First-principles data

We ran r²SCAN on Y$_{3}$Ge$_{2}$S [Immm, #71] and found that its volume is 24.0 Å³ per atom. When Y$_{3}$Mg$_{4}$ [I4/mmm, #139] is calculated with r²SCAN, the volume-normalized absorption cross section of a small nanosphere in water (400–700 nm) is 21 μm²/μm³ and the volume-normalized absorption cross section of a small nanosphere in water (700–1350 nm) is 5.7 μm²/μm³. We ran r²SCAN on Ca2MgRhO6 [C2/m] and found that its hole effective mass at 24° from [101] is 1.9 m₀, its hole mass along the b-axis is 3.5 m₀ and its hole effective mass at 10° from [10$\bar{1}$] is 5.8 m₀. We ran r2SCAN+U on ZnNiTiO$_{4}$ [P4$_{1}$22, #91] and found that its electric field gradient (EFG) V$_{zz}$ at zinc nuclei is 1.04 ×10²¹ V/m², its EFG asymmetry parameter η at the Zn site is 0.61, its Zn quadrupolar coupling constant C$_{Q}$ (absolute value) is 3.06 MHz, its highest nuclear quadrupole resonance frequency of zinc is 0.864 MHz, its electric field gradient (EFG) V$_{zz}$ at nickel nuclei is 0.64 ×10²¹ V/m² and its EFG asymmetry parameter η at the Ni site is 0.19. We ran r2SCAN + spin-orbit coupling on LuAlO$_{3}$ [Imma, #74] and found that its VB spin splitting is 0.00 meV, its spin-splitting coefficient α$_{VB}$ is 0.00 eV Å, its CB spin splitting is 0.00 meV and its k-linear conduction-band spin-splitting coefficient is 0.00 eV Å. We ran r2SCAN+U on Li$_{4}$Co$_{3}$Mn(PO$_{4}$)$_{4}$ [Pm, #6] and found that its depth of the other spin channel's band edge below the valence band maximum is 0.49 eV and its onset of opposite-spin states above the bottom of the conduction band is 0.06 eV. When Ca$_{3}$GaN$_{3}$ [P2$_{1}$/c, #14] is calculated with r²SCAN, the electric field gradient (EFG) V$_{zz}$ at gallium nuclei is 5.78 ×10²¹ V/m², the EFG asymmetry parameter η at the Ga site is 0.50, the Ga quadrupolar coupling constant C$_{Q}$ (absolute value) is 23.9 MHz and the highest nuclear quadrupole resonance frequency of gallium is 12.5 MHz. When BaAu$_{2}$ZnSn [I$\bar{4}$m2, #119] is calculated with r²SCAN, the modulus of rigidity is 18.5 GPa, the Young's modulus (Y) is 50.8 GPa, the Poisson's ratio (μ) is 0.37, the density is 9.63 g cm⁻³, the bulk modulus −V(∂P/∂V) is 65.5 GPa and the A$_{U}$ is 2.2.